First-principles data

Within r²SCAN, Cu3GeSe4 (space group Pmn2_1) is found to have a net moment of 0.00 μB per atom.